First-principles data

Na2InGa3O6, two-dimensional crystal
functional: PW91
remark: doubtful
ionization energy: 4.4 eV

Pb4TeSSe2 (space group P4mm), (110) surface, 9.2 Å film
functional: DFT-PBE
ionization energy: 4.4 eV

In2O2ClBr (space group Pmm2), sheet, 1 layer
functional: PBE+D3
remark: doubtful
ionization energy: 7.4 eV

ordered GaSe0.5S0.5 (space group P3m1), two-dimensional crystal, 3-layer
functional: DFT (LDA)
remark: doubtful
ionization energy: 5.7 eV

Ta2O5, (010) film, about 13 Å thick
functional: DFT-PBE
ionization energy: 5.6 eV

zinc-blende InSb (space group F-43m), (110) surface, 4.7 Å film
functional: DFT (r2SCAN)
ionization energy: 5.0 eV
lab value: ionisation energy = 4.77 eV (single crystal, (110) face, photoelectric threshold)

HgGeBr3Cl3, two-dimensional crystal
functional: DFT-PBEsol
remark: doubtful
ionization energy: 7.0 eV

GeTiO4(100) surface (space group Cmmm), slab thickness = 6.4 Å
functional: DFT (LDA)
ionization energy: 8.1 eV

Bi2SSeTe (space group R3m), sheet, 2 layers
functional: DFT (LDA)
remark: doubtful
ionization energy: 5.2 eV

t-HfO2(100) surface, slab thickness = 9.0 Å
functional: DFT (r2SCAN)
ionization energy: 5.3 eV

SiGe (space group R-3m), (11-20) surface, 4.0 Å film, hydrogen-capped
functional: DFT-PBE
ionization energy: 5.0 eV

InS (space group P6_3/mmc), two-dimensional crystal, 2-layer
functional: PBEsol+D3
ionization energy: 6.1 eV

Al3PSb2 (space group Imm2), (100) surface, 10.5 Å film
functional: LAK
ionization energy: 5.3 eV

ordered In0.75Ga0.25Se (space group Pm), two-dimensional crystal, 2-layer
functional: r²SCAN+D3(BJ)
remark: doubtful
ionization energy: 6.0 eV

Ge5Si(010) surface (space group Imm2), 12.0 Å thick hydrogen-passivated film
functional: HSE06@PBE
ionization energy: 4.7 eV

ordered Ga0.5Al0.5N(010) surface (space group Cm), slab thickness = 4.7 Å
functional: HSE06@PBE
ionization energy: 6.3 eV

Ba2LaTaO6(010) surface (space group C2/m), slab thickness = 6.1 Å
functional: DFT-PBEsol
ionization energy: 4.6 eV

sellaite (MgF2), (110) surface, slab thickness = 13.1 Å
functional: DFT (r2SCAN)
ionization energy: 9.4 eV

ordered Zr0.5Ti0.5O2, thin (100)-oriented layer, about 8 Å thick, with selenium in place of the outermost oxygen
functional: DFT-PBEsol
ionization energy: 7.0 eV

ordered In0.5Ga0.5Sb(11-20) surface (space group P3m1), slab thickness = 4.4 Å
functional: DFT-PBEsol
ionization energy: 5.1 eV

InGa2AlP4 (space group Cm), (010) surface, 9.8 Å film
functional: DFT-PBEsol
ionization energy: 5.4 eV

Bi2Te3 (space group R-3m), two-dimensional crystal, 1 layer thick
functional: HSEsol
ionization energy: 5.8 eV
lab value: Bi2Te3 (R-3m): ionisation energy = 5.3 eV (photoemission threshold)

NaCuSe(100) surface (space group P4/nmm), slab thickness = 4.0 Å
functional: PBE+D4
ionization energy: 2.7 eV

ordered Sc0.5Al0.5N(010) surface (space group Pna2_1), slab thickness = 3.4 Å
functional: DFT (r2SCAN)
ionization energy: 4.5 eV

CdSe2O5 (space group C2/c), (001) surface, 13.1 Å film
functional: WC
ionization energy: 6.6 eV

zincblende Sn0.5Ge0.5(110) surface, 4.3 Å thick hydrogen-passivated film
functional: DFT-PBE
ionization energy: 4.9 eV

ordered AlAs0.5Sb0.5(11-20) surface (space group R3m), slab thickness = 6.3 Å
functional: LAK
ionization energy: 5.3 eV

CsCNS(100) surface (space group Pnma), slab thickness = 12.3 Å
functional: DFT-PBE
ionization energy: 5.5 eV

PbSeO3 (space group P2_1/m), two-dimensional crystal, 3-layer
functional: DFT (LDA)
ionization energy: 5.9 eV

YSc2InN4(100) surface (space group I-4m2), slab thickness = 11.5 Å
functional: RPBE
ionization energy: 3.3 eV

In4Te2SeS (space group Pm), two-dimensional crystal, 2-layer
functional: PBE0+D4
ionization energy: 6.1 eV

BiSbSeTe2 (space group R3m), two-dimensional crystal, 1 layer thick
functional: PBE+D3(BJ)
remark: doubtful
ionization energy: 5.1 eV